monoclinic BaZnH2O2At2 (space group Cm) by DFT-PBEsol => volume 23 Å³/atom
trigonal Pd2RhAl3 (space group P-3m1) by HSE12 (remark: doubtful: it includes the strain energy of another functional's geometry) => energy of mixing from RhAl and PdAl in the Pm-3m structure 66.92 meV/atom
orthorhombic CoNiGe2 (space group Pmc21) by DFT-r2SCAN => density of states within about 0.2 eV of the Fermi level 0.284 states/eV per atom
hexagonal YNi3Cu2 (space group P6/mmm) by BEEF-vdW => volume 14 Å³/atom
hexagonal Mg4Pt2SnGe (space group P-6m2) by optB88-vdW (remark: doubtful: it includes the strain energy of another functional's geometry) => formation energy -0.5 eV/atom
trigonal Al3N2P (space group P3m1), +1.5% shear deformation between [0001] and [11-20] by DFT-r2SCAN => lowest optical phonon at the zone centre (negative if imaginary) 73.22 cm⁻¹
monoclinic RbAlTe2 (space group C2/c) by DFT-HSE06 => theoretical band gap 2.7 eV
trigonal SrSbAsO6 (space group P312) by DFT-PBEsol => static dielectric constant 10
cubic MgScCu4 (space group F-43m) by DFT-HSE06 => volume 15 Å³/atom
anti-CdI2-type Ti2O (space group P-3m1), +2% uniaxial strain along [1-100] by DFT-r2SCAN (remark: without LO-TO splitting) => highest zone-center phonon frequency 493 cm-1
monoclinic Li2CdSnSe2Te2 (space group C2) by DFT-r2SCAN => hole mass (harmonic mean over directions) 0.473 m_e
RbPtO6Br (space group P312) by SevenNet-0 (machine-learned potential) => shear modulus (Hill average) 21.93 GPa, Young's modulus (Hill average) 57.75 GPa, elastic constant C11 123.1 GPa, elastic constant C12 63.24 GPa, elastic constant C13 21.96 GPa, elastic constant C33 60.74 GPa
tetragonal Al2NP (space group P-4m2) by DFT-PBEsol => hole mass (harmonic mean over directions) 0.477 m_e, shear modulus (Hill average) 62.25 GPa, Young's modulus (Hill average) 160.6 GPa, elastic constant C11 232.7 GPa, elastic constant C12 75.53 GPa
monoclinic LuAsS2 (space group Cm) by DFT-PBEsol => transverse speed of sound in a polycrystal 1.731 km/s, elastic Debye temperature 197.7 K
rhombohedral KSbTe2 (space group R3m) by OFR2 => hole mass (harmonic mean over directions) 0.811 m_e
Li2GaF5 (space group P4/mmm) by HISS => volume 14 Å³/atom
monoclinic Hg3As2I2 (space group C2/m), under 2 GPa by r2SCAN+D3(BJ) => longest distance from Hg to its first shell of neighbours 3.024 Å, change in volume -6.566 %
LiTlBr2 (space group Cmcm) by DFT-PBEsol => formation energy -1.3 eV/atom
trigonal CaMgVI6 (space group P312) by r2SCANh => theoretical band gap 3.6 eV
hexagonal moly disulfide (MoS2) (space group P63mc) by DFT-HSE06 => theoretical band gap 0.0 eV
trigonal Ga2Al4P3As3 (space group P3m1) by r2SCAN+D4 => lowest optical phonon at the zone centre (negative if imaginary) 48.22 cm⁻¹, mean electronic relative permittivity 8.459, long-wavelength refractive index (mean over directions) 2.908
tetragonal NbRhAu (space group I4mm) by PET-OMat-S (machine-learned potential) => volume 17 Å³/atom
tetragonal MoCu2Ag (space group P4/mmm) by DFT-PBEsol => phonon-limited resistivity at 300 K 12 μΩ cm
tetragonal In2Ga2AlAs5 (space group I-4m2) by DFT-PBEsol => elastic Debye temperature 293.0 K
Ti2Ta3 (space group R-3m) by SevenNet-0 (machine-learned potential) => lowest optical phonon at the zone centre (negative if imaginary) 73.04 cm⁻¹
cubic NbPtGa (space group F-43m) by TPSSh => theoretical band gap 1.0 eV
monoclinic Ag2In2TeS3 (space group C2), in the Ag2Ga2TeS3 lattice by DFT-PBEsol => theoretical band gap 0.5 eV
RuAl2 (space group Fddd), at 3 GPa by DFT-PBEsol (remark: without LO-TO splitting) => highest zone-center phonon frequency 480 cm-1
CdHgZn6S8 (space group P3m1) by DD-r2SCANH => theoretical band gap 2.3 eV
SnPb3S8 (space group P422) by SOGGA (remark: doubtful: it includes the strain energy of another functional's geometry) => formation energy -0.3 eV/atom
trigonal Ge4S2Se5Te (space group P3m1) by rVV10 (remark: without LO-TO splitting) => highest zone-center phonon frequency 321 cm-1
tetragonal TiTaPtAl5 (space group P4/mmm) by DFT-PBEsol => density of states within about 0.2 eV of the Fermi level 0.740 states/eV per atom, shear modulus (Hill average) 69.78 GPa, Young's modulus (Hill average) 179.9 GPa, elastic constant C11 215.1 GPa, elastic constant C12 133.0 GPa, elastic constant C13 92.88 GPa